tetragonal Na<sub>10</sub>O<sub>3</sub>Cl<sub>4</sub> (#139) by DFT (r2SCAN) -> calculated band gap 2.73 eV
NaCuPaSe3 (Cmcm) by hybrid DFT (HSE06) -> calculated band gap 2.08 eV
triclinic Sr<sub>2</sub>P<sub>2</sub>S<sub>6</sub>·10H<sub>2</sub>O (#2) by hybrid DFT (HSE06) -> calculated band gap 4.55 eV
RbUCl6 (R-3m) by hybrid DFT (HSE06) -> calculated band gap 3.49 eV